DFT results

Q: What does HISS+SOC give for C7H4F2Se in P21/m?
A: The calculated smallest direct gap is 2.270 eV.